DFT results

HSE06 run on V2MoN3 in R32, cell parameters taken from Ta2MoN3 finished: N(E) within ~0.2 eV of E_F = 0.348 states/eV per atom
PBEsol run on SnGe in F-43m, at 2 GPa finished: average volume per atom = 27.5 Å3/atom
HSE12 run on Lu3AgO6 in P-1 finished: m_e* = 1.41 m_0
r²SCAN run on In2SnPb in I-4m2 (remark: without LO-TO splitting) finished: top zone-centre optical mode = 97 cm^-1
r²SCAN run on LaPtCu2 in R3m finished: average volume per atom = 19.5 Å3/atom
revPBE0 run on CsLiTeCl6 in P312, at 2 GPa finished: computed min. direct gap = 4.569 eV
r²SCAN run on SnSiGe2 in Pmm2, -2.4% uniaxial strain along [100] finished: average volume per atom = 24.6 Å3/atom
r²SCAN run on InTe in Fm-3m, +1.2% equibiaxial strain in (111) (remark: without LO-TO splitting) finished: top zone-centre optical mode = 80 cm^-1
HISS run on TaNbRu in Fmm2 finished: N(E) within ~0.4 eV of E_F = 0.518 states/eV per atom, frequency of the highest optical mode at Γ in the computed cell = 272.9 cm^-1, alloy formation enthalpy from the I4/mmm parent compounds Ta2Ru and Nb2Ru = -4.948 meV atom⁻¹
r2SCAN+SOC run on In4AlN2Sb3 in R3m finished: formation energy = 0.08 eV atom⁻¹
N12 run on RbYRuH6 in F-43m (remark: doubtful: the cell is unstable against strain in DFT) finished: c11 = 107.4 GPa, c12 = 32.60 GPa, c44 = -33.27 GPa
PBEsol run on V4SiTe8 in F-43m finished: formation energy = -0.29 eV atom⁻¹